First-principles data

## samarium rhodium phosphide (SmRhP) (I4<sub>1</sub>md)
PBEsol+DMFT results
maximum dynamically screened moment of a d shell in the paramagnetic state: 0.051 μB
maximum instantaneous local moment of a d shell: 1.171 μB
mass enhancement m*/m: 1.048

## TaCo intermetallic (Immm)
LDA results
density of states within about 0.2 eV of the Fermi energy: 0.866 states/eV per atom

## EuMnAlIn<sub>2</sub> intermetallic (P4/mmm)
HSE06 results
density of states within about 0.2 eV of the Fermi energy: 0.326 states/eV per atom
DOS spin polarization near E<sub>F</sub>: 9.79 %
highest spin magnetic moment among all atomic sites: 6.954 μB

## In<sub>8</sub>Ga<sub>2</sub>AsPSb<sub>8</sub> (C222)
MACE-MPA-0 (machine-learned potential) results
VRH shear modulus G: 19.70 GPa
E<sub>VRH</sub>: 51.65 GPa
isotropic Poisson ratio (VRH): 0.311
empirical Vickers hardness estimate: 2.975 GPa
v<sub>L</sub> (polycrystal): 3.657 km s⁻¹
speed of sound (shear waves, polycrystal): 1.916 km s⁻¹

## Ti<sub>4</sub>CuNi intermetallic (P4/mmm), at 8 GPa
MACE-MPA-0 (machine-learned potential) results
average volume per atom: 14.4 A^3/atom

## zirconium chromium arsenide (ZrCrAs) (Pnma), on the lattice of ZrCrP
HISS results
magnetic moment: 0.00 μ_B/atom

## C<sub>4</sub>H<sub>7</sub>BrINTe<sub>2</sub> (Cc), at 3 GPa
HSE06 results
theoretical lowest direct band-gap energy E<sub>dir</sub>: 2.459 eV
hole conductivity effective mass (directional harmonic mean): 2.312 m₀

## In<sub>2</sub>VCl<sub>5</sub>Br (I4mm)
r2SCAN results
remark: doubtful
density of states within about 0.2 eV of the Fermi energy: 0.561 states/eV per atom